| compound | space group | method | result |
|---|---|---|---|
| orthorhombic CeNp3O8 (cerium neptunium oxide) | Cmmm | r2SCAN+U | average atomic basin volume of cerium from Bader analysis 15.0 Å³; average atomic basin volume of neptunium from Bader analysis 15.5 Å³; average atomic basin volume of oxygen from Bader analysis 12.4 Å³ |
| monoclinic CoV2Te6 (cobalt vanadium telluride) | C2/m | r2SCAN+rVV10 | average atomic basin volume of cobalt from Bader analysis 12.0 Å³; average atomic basin volume of vanadium from Bader analysis 11.4 Å³; average atomic basin volume of tellurium from Bader analysis 31.7 Å³ |
| cubic LiRhPdIn intermetallic | F-43m | r2SCAN meta-GGA | average atomic basin volume of lithium from Bader analysis 3.1 Å³; average atomic basin volume of rhodium from Bader analysis 20.8 Å³; average atomic basin volume of palladium from Bader analysis 20.2 Å³; average atomic basin volume of indium from Bader analysis 15.9 Å³ |
| tetragonal NiPtZnAl intermetallic | P4mm | r2SCAN meta-GGA | average atomic basin volume of nickel from Bader analysis 15.2 Å³; average atomic basin volume of platinum from Bader analysis 20.5 Å³; average atomic basin volume of zinc from Bader analysis 11.1 Å³; average atomic basin volume of aluminum from Bader analysis 5.0 Å³ |
| monoclinic AuSbSe3 | C2/m | r2SCAN+rVV10 | average atomic basin volume of gold from Bader analysis 22.1 Å³; average atomic basin volume of antimony from Bader analysis 21.8 Å³; average atomic basin volume of selenium from Bader analysis 30.2 Å³ |
| cubic NaEuHgSb (sodium europium mercury antimonide) | F-43m | r2SCAN+rVV10 | average atomic basin volume of sodium from Bader analysis 9.7 Å³; average atomic basin volume of europium from Bader analysis 21.7 Å³; average atomic basin volume of mercury from Bader analysis 34.0 Å³; average atomic basin volume of antimony from Bader analysis 44.7 Å³ |
| BiMg2O4 | C2/m | r2SCAN meta-GGA | average atomic basin volume of bismuth from Bader analysis 16.8 Å³; average atomic basin volume of magnesium from Bader analysis 5.0 Å³; average atomic basin volume of oxygen from Bader analysis 18.0 Å³ |
| tetragonal Rh5Ir intermetallic | P4/mmm | r2SCAN meta-GGA | average atomic basin volume of rhodium from Bader analysis 13.6 Å³; average atomic basin volume of iridium from Bader analysis 14.7 Å³ |
| orthorhombic BaCaCuSb2 (barium calcium copper antimonide) | Cmc21 | r2SCAN+rVV10 | average atomic basin volume of barium from Bader analysis 30.8 Å³; average atomic basin volume of calcium from Bader analysis 14.1 Å³; average atomic basin volume of copper from Bader analysis 18.6 Å³; average atomic basin volume of antimony from Bader analysis 43.2 Å³ |
| CsCrPuO6 | Imma | r2SCAN+U | average atomic basin volume of cesium from Bader analysis 35.3 Å³; average atomic basin volume of chromium from Bader analysis 6.8 Å³; average atomic basin volume of plutonium from Bader analysis 13.1 Å³; average atomic basin volume of oxygen from Bader analysis 13.9 Å³ |
| triclinic C18H21N | P-1 | r2SCAN+rVV10 | average atomic basin volume of carbon from Bader analysis 8.9 Å³; average atomic basin volume of hydrogen from Bader analysis 6.7 Å³; average atomic basin volume of nitrogen from Bader analysis 24.7 Å³ |
| hexagonal Y4Fe4Co12B3C | P-6m2 | r2SCAN meta-GGA | average atomic basin volume of yttrium from Bader analysis 14.1 Å³; average atomic basin volume of iron from Bader analysis 13.2 Å³; average atomic basin volume of cobalt from Bader analysis 13.0 Å³; average atomic basin volume of boron from Bader analysis 8.6 Å³; average atomic basin volume of carbon from Bader analysis 9.1 Å³ |
| hexagonal Sc2Mg3Al3 intermetallic | P-6m2 | r2SCAN meta-GGA | average atomic basin volume of scandium from Bader analysis 14.0 Å³; average atomic basin volume of magnesium from Bader analysis 8.1 Å³; average atomic basin volume of aluminum from Bader analysis 32.0 Å³ |
| orthorhombic Zr2Co3Ge4 (zirconium cobalt germanide) | Cmce | r2SCAN meta-GGA | average atomic basin volume of zirconium from Bader analysis 13.8 Å³; average atomic basin volume of cobalt from Bader analysis 12.7 Å³; average atomic basin volume of germanium from Bader analysis 16.2 Å³ |
| rhombohedral Sr3Fe2(SeO3)6 | R-3c | r2SCAN+U | average atomic basin volume of strontium from Bader analysis 17.1 Å³; average atomic basin volume of iron from Bader analysis 7.6 Å³; average atomic basin volume of selenium from Bader analysis 16.4 Å³; average atomic basin volume of oxygen from Bader analysis 15.2 Å³ |
| orthorhombic Hf2PtZn intermetallic | Amm2 | r2SCAN meta-GGA | average atomic basin volume of hafnium from Bader analysis 14.8 Å³; average atomic basin volume of platinum from Bader analysis 25.3 Å³; average atomic basin volume of zinc from Bader analysis 18.7 Å³ |
| AgMg2WO6 | P21/c | r2SCAN meta-GGA | average atomic basin volume of silver from Bader analysis 15.5 Å³; average atomic basin volume of magnesium from Bader analysis 4.9 Å³; average atomic basin volume of tungsten from Bader analysis 8.5 Å³; average atomic basin volume of oxygen from Bader analysis 13.2 Å³ |
| orthorhombic NbCrFe intermetallic | Amm2 | r2SCAN meta-GGA | average atomic basin volume of niobium from Bader analysis 15.0 Å³; average atomic basin volume of chromium from Bader analysis 12.7 Å³; average atomic basin volume of iron from Bader analysis 13.4 Å³ |
| monoclinic BaLa3Cr3TiO12 | P2/c | r2SCAN+U | average atomic basin volume of barium from Bader analysis 19.9 Å³; average atomic basin volume of lanthanum from Bader analysis 17.4 Å³; average atomic basin volume of chromium from Bader analysis 7.3 Å³; average atomic basin volume of titanium from Bader analysis 6.7 Å³; average atomic basin volume of oxygen from Bader analysis 11.6 Å³ |
| orthorhombic Ca3Al2Ge3 (calcium aluminum germanide) | Cmcm | r2SCAN meta-GGA | average atomic basin volume of calcium from Bader analysis 15.2 Å³; average atomic basin volume of aluminum from Bader analysis 11.9 Å³; average atomic basin volume of germanium from Bader analysis 37.6 Å³ |
| orthorhombic Rh5Zn3 intermetallic | Cmmm | r2SCAN meta-GGA | average atomic basin volume of rhodium from Bader analysis 15.4 Å³; average atomic basin volume of zinc from Bader analysis 10.4 Å³ |
| fergusonite-type europium orthoniobate | - | r2SCAN meta-GGA | average atomic basin volume of europium from Bader analysis 14.3 Å³; average atomic basin volume of niobium from Bader analysis 9.7 Å³; average atomic basin volume of oxygen from Bader analysis 13.2 Å³ |
| Ti5VCo4 | P4/mmm | r2SCAN meta-GGA | average atomic basin volume of titanium from Bader analysis 10.5 Å³; average atomic basin volume of vanadium from Bader analysis 16.7 Å³; average atomic basin volume of cobalt from Bader analysis 17.0 Å³ |
| HfZrPdAu | P4mm | r2SCAN meta-GGA | average atomic basin volume of hafnium from Bader analysis 16.7 Å³; average atomic basin volume of zirconium from Bader analysis 16.6 Å³; average atomic basin volume of palladium from Bader analysis 19.8 Å³; average atomic basin volume of gold from Bader analysis 22.3 Å³ |
| tetragonal Ta4FeNi intermetallic | I422 | r2SCAN meta-GGA | average atomic basin volume of tantalum from Bader analysis 16.0 Å³; average atomic basin volume of iron from Bader analysis 14.2 Å³; average atomic basin volume of nickel from Bader analysis 14.2 Å³ |
| monoclinic C10H10O4 | P21/c | r2SCAN+rVV10 | average atomic basin volume of carbon from Bader analysis 9.2 Å³; average atomic basin volume of hydrogen from Bader analysis 6.1 Å³; average atomic basin volume of oxygen from Bader analysis 16.5 Å³ |
| triclinic C13H17ClN4O | P-1 | r2SCAN+rVV10 | average atomic basin volume of carbon from Bader analysis 9.3 Å³; average atomic basin volume of hydrogen from Bader analysis 6.1 Å³; average atomic basin volume of oxygen from Bader analysis 17.5 Å³; average atomic basin volume of nitrogen from Bader analysis 14.1 Å³; average atomic basin volume of chlorine from Bader analysis 36.7 Å³ |
| triclinic Pd13B2 (palladium boride) | P-1 | r2SCAN meta-GGA | average atomic basin volume of palladium from Bader analysis 15.4 Å³; average atomic basin volume of boron from Bader analysis 5.4 Å³ |
| monoclinic Ti4Pd3Cu2 intermetallic | C2/m | r2SCAN meta-GGA | average atomic basin volume of titanium from Bader analysis 10.9 Å³; average atomic basin volume of palladium from Bader analysis 19.6 Å³; average atomic basin volume of copper from Bader analysis 15.3 Å³ |
| orthorhombic ScRhSi (scandium rhodium silicide) | Pnma | r2SCAN meta-GGA | average atomic basin volume of scandium from Bader analysis 10.6 Å³; average atomic basin volume of rhodium from Bader analysis 21.0 Å³; average atomic basin volume of silicon from Bader analysis 16.1 Å³ |
| triclinic C16H28CoN10O10 | P-1 | r2SCAN+rVV10 | average atomic basin volume of cobalt from Bader analysis 9.3 Å³; average atomic basin volume of carbon from Bader analysis 9.0 Å³; average atomic basin volume of oxygen from Bader analysis 17.6 Å³; average atomic basin volume of nitrogen from Bader analysis 12.3 Å³; average atomic basin volume of hydrogen from Bader analysis 4.1 Å³ |
| monoclinic Hg2MoF5 (mercury molybdenum fluoride) | C2/m | r2SCAN+U | average atomic basin volume of mercury from Bader analysis 28.9 Å³; average atomic basin volume of molybdenum from Bader analysis 10.9 Å³; average atomic basin volume of fluorine from Bader analysis 15.8 Å³ |